According to PBEsol, BeUO4 (Cmcm, #63) (compare: mixture) has a V_0 (PBEsol) of 12.22 Å3/atom and a formation energy calculated with the PBEsol functional of -2.872 eV/atom.

At the r2SCAN level, annealed Ga-doped Si (Ga content 10^19.9 cm⁻³, growth temperature 960 °C, hydrogen pressure during growth 10^−3.5 bar, annealing temperature 400 °C) (remark: in holes, at the solubility limit) shows a log10 of the doping limit in cm⁻³ of 20.19.